compound  symmetry  method  volume [Å³/atom]
La2Yb2Te5  Pnma  r2SCAN+rVV10  32.4
MnFe₂S₄  I-42m, No. 121  r²SCAN  21.0